Simulation summary

A Zn atom (bonded to 4 O and 1 H; to 4 O without the defect; 1.78 Å from the defect) at interstitial H (charge -1; as H on metal; nearest metals Zn at 1.7 Å, Zn at 1.8 Å, Zn at 2.8 Å, Zn at 3.3 Å and Zn at 3.4 Å) in amorphous Ga-Zn oxide (Ga:Zn = 1:5) was studied in r²SCAN (remark: such values missed their lab check; a learned potential made the glass; usually not the lowest form at this charge), where its quadrupole coupling C_Q of ⁶⁷Zn equals 15.0 MHz and its field-gradient asymmetry η equals 0.24.